Simulation summary

[HSE06 on r²SCAN geometries] amorphous Ga-Zn oxide (Ga:Zn = 1:1), O atom (bonded to 1 Ga and 2 Zn; 3.03 Å from the defect) at interstitial H (charge +1; as a hydroxyl; nearest metals Zn at 2.4 Å, Zn at 2.4 Å, Zn at 2.6 Å, Ga at 2.7 Å and Zn at 2.7 Å) (remark: such values missed their lab check; a learned potential made the glass; includes a lasting rearrangement of the glass): oxygen-17 quadrupolar coupling C_Q = 3.78 MHz